Compound & System & Method & Remark & Lower limit of log10 of the uptake rate on TiN(100) over that on Si$_{3}$N$_{4}$ at 250 °C & Lower limit of log10 of the uptake rate on TiN(100) over that on Si$_{3}$N$_{4}$ at 350 °C & log10 of the TiN(100)/Si$_{3}$N$_{4}$ uptake rate ratio, upper limit, at 250 °C & log10 of the TiN(100)/Si$_{3}$N$_{4}$ uptake rate ratio, upper limit, at 350 °C \\
\hline
bare TiN(100) versus amorphous Si3N4 with 4.3 NH2 and 4.3 NH per nm² & initial uptake of tricarbonyl(1,3-cyclohexadiene)ruthenium after the inhibitor pyridine (100 Pa; a layer with a one-molecule gap in each cell wherever it stays), precursor at 10 Pa & transition-state theory on rev-vdW-DF2//r2SCAN+rVV10 (no better than guessing on published processes) & this method missed its lab check on sticking probabilities; first steps on ideal surfaces, not a film's selectivity; one patch of a glass that a learned potential made; the limits are for a further step that takes 1 s or no time; the slab has a lower form; this approach missed its lab check on selectivity; uptake on TiN(100) may be too low & -8.6 & -9.6 & -5.8 & -5.2 \\